Calculated properties

| crystal | system | theory | remark | result |
|---|---|---|---|---|
| gaseous SiH3(NSi2H6) | name: trisilylamine (TSA) | ωB97X-D3(BJ) | - | center-to-ligand Si-H separation 1.487 Å; center-to-ligand Si-N separation 1.729 Å; smallest H-Si-H angle (at the central atom) 108 degrees; largest H-Si-H angle (at the central atom) 109 degrees; smallest H-Si-N angle (at the central atom) 107 degrees; largest H-Si-N angle (at the central atom) 111 degrees |
| the gas-phase abstraction SiH2Cl2 + Cl → SiHCl2 + HCl | - | ωB97X-D3(BJ) | - | r(Si–H) of the reacting bond in the first reactant 1.47 Å; Si–H Mayer bond order in the first reactant (reacting bond) 0.94; atomic charge of Si in the first reactant from Hirshfeld population analysis 0.35 e |
| gaseous SiH2(NH2)2⁺ | doublet, cation of: diaminosilane | ωB97X-D3(BJ) | - | center-to-ligand Si-H separation 1.464 Å; center-to-ligand Si-N separation 1.754 Å; θ_H-Si-H 120 degrees; smallest H–Si–N bond angle 110 degrees; maximum H–Si–N valence angle 111 degrees; θ_N-Si-N 91 degrees |
| gaseous SiH2(NsBu2)⁺ | singlet, cation of: (di-sec-butylamido)dihydridosilicon | ωB97X-D3(BJ) | - | center-to-ligand Si-H separation 1.465 Å; R_Si–N 1.636 Å; θ_H-Si-H 120 degrees; smallest H–Si–N bond angle 117 degrees; maximum H–Si–N valence angle 123 degrees |
| first transition state in the aqueous cleavage of the Si-H bond of Si(GeH3)3-H (a cluster model of SiGe) by OH⁻ | 3 further explicit waters, etchant at 1 mol/L, associative path; at this point: Si-O forms | B3LYP-D4/C-PCM | - | Si–H_LG distance (LG: leaving group) 1.481 Å; modulus of the imaginary frequency ω_i 113 1/cm; length of the partially formed Si-O bond 2.423 Å; angle between the forming bond and the leaving-group bond 76 degrees |
| reactant complex of the gas-phase oxidative addition Ru(cymene) + SiH2Cl2 → RuH(SiHCl2)(cymene) | triplet; cymene: p-cymene | ωB97X-V | - | r(Si–H) of the scissile bond 1.47 Å; Si–H Mayer BO (bond cleaved in the reaction) 0.94; r_Ru–Si (bond formed during the reaction) 5.22 Å; MBO(Ru–Si) for the bond formed during the reaction 0.00; r_Ru–H (bond formed during the reaction) 4.38 Å; MBO(Ru–H) for the bond formed during the reaction 0.00 |
| exchange reaction SiBr4(g) + AlH(CH3)2(g) → SiHBr3(g) + Al(CH3)2Br(g) | - | ωB97X-D3(BJ) | - | newly formed Si–H bond distance in product 1 1.47 Å; MBO(Si–H) for the new bond in the first product 0.94; Hirshfeld atomic charge of silicon in product 1 0.28 e; interatomic distance R(Al-Br) of the newly created bond in the second product 2.27 Å; Mayer bond order of the new Al-Br bond in the second product 1.12; Hirshfeld partial charge q(Al) in the second product 0.55 e |
| gaseous SiHFBr2⁻ | doublet, anion of: dibromofluorosilane | ωB97X-D3(BJ) | - | R_Si–H 1.492 Å; R_Si–F 1.630 Å; center-to-ligand Si-Br separation 2.451 Å; θ_Br-Si-Br 161 degrees; angle Br-Si-F 96 degrees; angle Br-Si-H 96 degrees |
| transition state of the gas-phase oxidative addition NbCp(CO)3 + SiH4 → NbH(SiH3)Cp(CO)3 | singlet path, step 2 of 2 | ωB97X-D3(BJ) | - | r(Si–H) of the scissile bond 1.80 Å; Si–H Mayer BO (bond cleaved in the reaction) 0.32; r_Nb–Si (bond formed during the reaction) 2.64 Å; MBO(Nb–Si) for the bond formed during the reaction 0.69; r_Nb–H (bond formed during the reaction) 1.82 Å; MBO(Nb–H) for the bond formed during the reaction 0.49 |
| first transition state in the aqueous cleavage of the Si-H bond of Si(OSiH3)(SiH3)(OH)-H (a cluster model of silicon with oxygen) by F⁻ | 3 further explicit waters, etchant at 1 mol/L, associative path; at this point: Si-F forms | B3LYP-D4/C-PCM | - | Si–H_LG distance (LG: leaving group) 1.478 Å; modulus of the imaginary frequency ω_i 67 1/cm; length of the partially formed Si-F bond 2.267 Å; angle between the forming bond and the leaving-group bond 78 degrees |
| formation of RhH(CH2CHCH2)(SiH3)(CO) from Rh(CH2CHCH2)(CO) and SiH4 by gas-phase oxidative addition | - | ωB97X-D3(BJ) | the bond is only partly broken in the product | Si–H distance in the product (broken bond) 1.83 Å; Mayer bond order of the broken Si-H bond in the product 0.39; interatomic distance R(Rh-Si) of the newly created bond in the product 2.31 Å; product Mayer bond order for the newly created Rh–Si bond 0.80; interatomic distance R(Rh-H) of the newly created bond in the product 1.61 Å; product Mayer bond order for the newly created Rh–H bond 0.57 |
| gaseous SiHMeCl2 | name: dichloro(methyl)silane | ωB97X-D3(BJ) | - | center-to-ligand Si-H separation 1.473 Å; R_Si–C 1.847 Å; center-to-ligand Si-Cl separation 2.047 Å; angle C-Si-Cl 110 degrees; angle C-Si-H 114 degrees; θ_Cl-Si-Cl 108 degrees |
| second intermediate in the aqueous cleavage of the Si-H bond of Si(OSiH3)3-H (a cluster model of silicon's native oxide) by OH⁻ with N(CH3)4⁺ | 3 further explicit waters, etchant at 1 mol/L, its parts already together, associative path; at this point: with the bond broken and a new group on the center | B3LYP-D4/C-PCM | - | Si–H_LG distance (LG: leaving group) 3.464 Å |
| the second intermediate in the aqueous cleavage of the Si-H bond of Si(SiH3)(NH2)(OH)-H (a cluster model of silicon with nitrogen) by F⁻ | 3 further explicit waters, etchant at 1 mol/L, associative path; at this point: adduct | B3LYP-D4/C-PCM | - | Si–H_LG distance (LG: leaving group) 1.488 Å; new-bond length d(Si–F) 1.737 Å; angle subtended at the central atom by the added group and the leaving group 92 degrees |
| precursor complex in the gas-phase ligand metathesis of SiH(CH3)3 with Al(CH3)3 giving Si(CH3)4 and AlH(CH3)2 | singlet | ωB97X-D3(BJ) | - | r(Si–H) of the scissile bond 1.51 Å; Si–H Mayer BO (bond cleaved in the reaction) 0.74; r(Al–C) of the scissile bond 1.97 Å; Al–C Mayer BO (bond cleaved in the reaction) 1.04; r_Si–C (bond formed during the reaction) 3.63 Å; MBO(Si–C) for the bond formed during the reaction 0.00 |
| exchange reaction SiHCl3(g) + AlI3(g) → SiCl3I(g) + AlHI2(g) | - | ωB97X-D3(BJ) | - | r(Si–H) of the reacting bond in the first reactant 1.47 Å; Si–H Mayer bond order in the first reactant (reacting bond) 0.94; atomic charge of Si in the first reactant from Hirshfeld population analysis 0.35 e; second reactant's reacting Al–I bond length 2.43 Å; Mayer bond order of the second reactant's reacting aluminum–iodine bond 1.29; Hirshfeld charge at the Al center of the second reactant 0.35 e |
| third transition state in the aqueous cleavage of the Si-H bond of Si(SiH3)3-H (a cluster model of silicon) by OH⁻ with N(CH3)4⁺ | 3 further explicit waters, etchant at 1 mol/L, its parts already together, associative path; at this point: 2 H transfers | B3LYP-D4/C-PCM | - | Si–H_LG distance (LG: leaving group) 3.721 Å; modulus of the imaginary frequency ω_i 1390 1/cm |
| intermediate in the aqueous oxidation of the Si-H bond of Si-H on the dimer of a nine-atom cage cut from Si(100) and capped with H (a cluster model of silicon) by HO2⁻ | 3 further explicit waters, etchant at 1 mol/L, multistep oxidation; at this point: adduct | B3LYP-D4/C-PCM | - | Si–H_LG distance (LG: leaving group) 1.497 Å; new-bond length d(Si–O) 1.879 Å; angle subtended at the central atom by the added group and the leaving group 90 degrees |
| second intermediate in the aqueous cleavage of the Si-H bond of Si(OH)F2-H by OH⁻ | 3 further explicit waters, etchant at 1 mol/L, associative path; at this point: with the bond broken and a new group on the center | B3LYP-D4/C-PCM | - | Si–H_LG distance (LG: leaving group) 4.215 Å |
| formation of CoH(CH2CHCH2)(SiH3)(CO)2 from Co(CH2CHCH2)(CO)2 and SiH4 by gas-phase oxidative addition | - | ωB97X-D3(BJ) | the bond is only partly broken in the product | Si–H distance in the product (broken bond) 1.87 Å; Mayer bond order of the broken Si-H bond in the product 0.31; interatomic distance R(Co-Si) of the newly created bond in the product 2.26 Å; product Mayer bond order for the newly created Co–Si bond 0.70; interatomic distance R(Co-H) of the newly created bond in the product 1.50 Å; product Mayer bond order for the newly created Co–H bond 0.57 |
| the first transition state in the aqueous cleavage of the Si-H bond of Si(OSiH3)3-H (a cluster model of silicon's native oxide) by F⁻ with NH4⁺ | 3 further explicit waters, etchant at 1 mol/L, its parts already together, associative path; at this point: Si-F forms | B3LYP-D4/C-PCM | - | Si–H_LG distance (LG: leaving group) 1.462 Å; modulus of the imaginary frequency ω_i 78 1/cm; length of the partially formed Si-F bond 2.243 Å; angle between the forming bond and the leaving-group bond 77 degrees |
| transition state for the abstraction channel leading to SiHCl2 + NH3 in the gas-phase reaction of SiH2Cl2 with NH2 | doublet path | ωB97X-D3(BJ) | - | d(Si–H) of the breaking bond 1.59 Å; Si-H Mayer bond order (breaking bond) 0.72; r_N–H (forming bond) 1.47 Å; Mayer bond order of the forming N-H bond 0.29 |
| gaseous SiH2Ph⁻ | singlet, anion of: dihydrido(phenyl)silicon | ωB97X-D3(BJ) | - | center-to-ligand Si-H separation 1.535 Å; center-to-ligand Si-C separation 1.931 Å; angle C-Si-H 97 degrees; θ_H-Si-H 96 degrees |
| intermediate in the aqueous cleavage of the Si-H bond of SiH3-H by HF | 3 further explicit waters, etchant at 1 mol/L, associative path; at this point: adduct | B3LYP-D4/C-PCM | - | Si–H_LG distance (LG: leaving group) 1.569 Å; new-bond length d(Si–F) 1.930 Å; angle subtended at the central atom by the added group and the leaving group 176 degrees |
| first transition state in the aqueous cleavage of the Si-H bond of Si(GeH3)2(SiH3)-H (a cluster model of SiGe) by HF2⁻ | 3 further explicit waters, etchant at 1 mol/L, associative path; at this point: Si-F forms and 2 H transfers | B3LYP-D4/C-PCM | - | Si–H_LG distance (LG: leaving group) 1.486 Å; modulus of the imaginary frequency ω_i 94 1/cm; length of the partially formed Si-F bond 2.076 Å; angle between the forming bond and the leaving-group bond 83 degrees |
| the reactant complex of the gas-phase oxidative addition Co(CO)2(NO) + SiH2Cl2 → CoH(SiHCl2)(CO)2(NO) | singlet | ωB97X-D3(BJ) | spin-contaminated | r(Si–H) of the scissile bond 1.47 Å; Si–H Mayer BO (bond cleaved in the reaction) 0.94; r_Co–Si (bond formed during the reaction) 3.22 Å; MBO(Co–Si) for the bond formed during the reaction 0.04; r_Co–H (bond formed during the reaction) 3.35 Å; MBO(Co–H) for the bond formed during the reaction 0.00 |
| abstraction reaction SiH3N(CH3)2 + NH2 → SiH2N(CH3)2 + NH3 in the gas phase | - | ωB97X-D3(BJ) | - | r(Si–H) of the reacting bond in the first reactant 1.49 Å; Si–H Mayer bond order in the first reactant (reacting bond) 0.95; atomic charge of Si in the first reactant from Hirshfeld population analysis 0.34 e |
| the gas-phase oxidative addition Rh(acac)(CO) + SiH4 → RhH(SiH3)(acac)(CO) | acac: acetylacetonate | ωB97X-D3(BJ) | the bond is only partly broken in the product | Si–H distance in the product (broken bond) 1.94 Å; Mayer bond order of the broken Si-H bond in the product 0.27; interatomic distance R(Rh-Si) of the newly created bond in the product 2.29 Å; product Mayer bond order for the newly created Rh–Si bond 0.93; interatomic distance R(Rh-H) of the newly created bond in the product 1.57 Å; product Mayer bond order for the newly created Rh–H bond 0.70 |
| gas-phase ligand exchange SiH2Cl2 + Al(N(CH3)2)3 → SiHCl2N(CH3)2 + AlH(N(CH3)2)2 | - | ωB97X-D3(BJ) | - | r(Si–H) of the reacting bond in the first reactant 1.47 Å; Si–H Mayer bond order in the first reactant (reacting bond) 0.94; atomic charge of Si in the first reactant from Hirshfeld population analysis 0.35 e; second reactant's reacting Al–N bond length 1.78 Å; Mayer bond order of the second reactant's reacting aluminum–nitrogen bond 1.11; Hirshfeld charge at the Al center of the second reactant 0.58 e |
| second transition state in the aqueous cleavage of the Si-H bond of Si(SiH3)2(OH)-H (a cluster model of silicon) by HF | 3 further explicit waters, etchant at 1 mol/L, associative path; at this point: Si-H breaks and H transfer | B3LYP-D4/C-PCM | - | Si–H_LG distance (LG: leaving group) 1.829 Å; modulus of the imaginary frequency ω_i 924 1/cm |
| transition state in the aqueous cleavage of the Si-H bond of Si(SiH3)3-H (a cluster model of silicon) by HF with acetic acid | 3 further explicit waters, etchant at 1 mol/L, its parts already together, direct path with no adduct; at this point: Si-F forms, Si-H breaks and 5 H transfers | B3LYP-D4/C-PCM | - | Si–H_LG distance (LG: leaving group) 1.814 Å; modulus of the imaginary frequency ω_i 601 1/cm; length of the partially formed Si-F bond 1.792 Å; angle between the forming bond and the leaving-group bond 178 degrees |
| gaseous SiH3(NEtMe) | name: (ethylmethylamino)silane | ωB97X-D3(BJ) | - | center-to-ligand Si-H separation 1.496 Å; R_Si–N 1.716 Å; minimum bond angle θ(H–Si–H) 107 degrees; ∠(H–Si–H)_max 111 degrees; smallest H–Si–N bond angle 108 degrees; maximum H–Si–N valence angle 115 degrees |